Computed values

formula; system; functional; remark; greatest recoil energy of any of the slab's Mg atoms [eV]; greatest recoil energy of any of the slab's O atoms [eV]
uncovered MgO(100) substrate; one impact of a neutral 15 eV Ar atom, incident along the normal, aimed at a point 0.1 Å from the highest Mg atom, on a line that passes 0.10 Å from Mg at the top and 0.09 Å from O 2.1 Å below the top, slab at 0 K; r2SCAN molecular dynamics; "the total energy wasn't well conserved; one trajectory, not a mean"; 6.87; 5.27